With HSE06 hybrid DFT, we obtain for ordered Na$_{0.75}$Li$_{0.25}$I (Cmmm) a lattice parameter a of 9.029 Å, a b-axis length of 12.74 Å and a unit-cell parameter c of 4.498 Å.
Calculations on Ag$_{13}$In$_2$ (P$\bar{1}$) with r2SCAN+SOC yield a calculated energy gap of 0.00 eV.
With HSE12, we obtain for a (11$\bar{2}$0)-oriented surface of Ta$_2$Nb$_2$CN$_3$ (P$\bar{3}$m1) (7.7 Å thick film) a calculated energy gap of 0.00 eV.
With rVV10, we obtain for a sheet of ScSbSe2Te (Cm) (1 layer) an electron band mass of 0.34 m_0.
With r2SCAN meta-GGA, we obtain for an In-for-Ga substitution ($\mathrm{In_{Ga}}$) in β-CuGaO$_2$ (12.5% In substitution) a lattice parameter a of 5.422 Å, a b-axis length of 6.502 Å, a unit-cell parameter c of 5.468 Å, a mean dopant–neighbour distance over the 4 closest atoms of 2.079 Å and a per-atom volume change ΔV/V$_0$ of 2.374 %.
With SevenNet-l3i5 (machine-learned potential), we obtain for Cs2Mg2Zn6AsP5 (Fmm2) a volume per atom of 23.3 Å3/atom.
With r2SCAN meta-GGA, we obtain for Sn substituting for Ti (next to 3 C and 3 N) in Ti2Mo2CN3 (P3m1) (1 in 8) a maximum local spin moment of 0.290 Bohr magnetons.
Calculations on a (100)-oriented surface of Hf$_2$Ta$_3$Si$_4$ (P2$_1$/c) (12.8 Å thick film) with HSE06 hybrid DFT (remark: doubtful: it includes the strain energy of another functional's geometry) yield a surface energy σ of 2.07 J/m2.
With DFT-LDA, we obtain for a neutral In vacancy (next to 1 As and 3 Sb) in In3Al4AsSb6 (R3m) (42-atom cell) (remark: doubtful: the moment doesn't fit the electron count, so bands are partly filled on this k-mesh) a calculated HOMO-LUMO energy gap ΔE$_{HL}$ of 0.000 eV.
Calculations on a Ge-for-Ga substitution ($\mathrm{Ge_{Ga}}$) (site 5 of 5) in Ga$_5$Al$_2$Sb$_7$ (Cm) (1 out of 15) with r2SCAN meta-GGA (remark: doubtful: it includes the strain energy of another functional's geometry) yield a ΔE$_{sub}$ of 1.16 eV.
With MS-PBEl, we obtain for a neutral Os monovacancy ($\mathrm{V_{Os}}$) (6-fold site) in C14 YbOs$_2$ (Yb-rich environment, 36 atoms per supercell) (remark: doubtful: it includes the strain energy of another functional's geometry) an E$_f$ of 2.72 eV.
Calculations on a (101)-oriented surface of IrPtSn$_4$ (P4/mmm) (14.8 Å thick film) with r2SCAN meta-GGA yield a surface energy σ of 0.70 J/m2.